{"compound": "polar orthorhombic Hf₀.₅Zr₀.₅O₂ (space group Pca2_1) with 3.12% of the cations replaced by Ge and 3.12% by Ti", "system": "0 GPa, one Hf₁₅Zr₁₅GeTiO₆₄ quasirandom supercell, lowest of the unconstrained ferroelectric switching paths found, 32 formula units", "method": "r2SCAN", "remark": "not checked against measurements; may be too low; the saddle is unconfirmed", "energy barrier for polarization reversal [meV per formula unit]": 23.6}
{"compound": "polar Pca2₁ Hf₀.₂₅Zr₀.₇₅O₂ containing Ga on 6.25% of cation sites together with compensating O-site vacancies on 1.56% of O sites", "system": "zero stress, single Zr₂₃Hf₇Ga₂O₆₃ SQS, homogeneous polarization switching via Pbcm, O ions crossing the cation planes", "method": "r²SCAN+rVV10", "remark": "not checked against measurements", "energy barrier for polarization reversal [meV per formula unit]": 130.4, "energy of the switched state referenced to the as-built state, dopants staying on the same sites [meV per formula unit]": 8.2, "ferroelectric polarization Ps along c, half of the total reversal 2P_s [μC/cm2]": 71.8}
{"compound": "polar orthorhombic HfO₂ (space group Pca2_1) with 6.25% of the cations replaced by Sr and 6.25% by W", "system": "0 GPa, one Hf₂₈Sr₂W₂O₆₄ quasirandom supercell, lowest of the unconstrained ferroelectric switching paths found, 32 formula units", "method": "LDA", "remark": "not checked against measurements; the saddle is unconfirmed", "energy barrier for polarization reversal [meV per formula unit]": 24.0}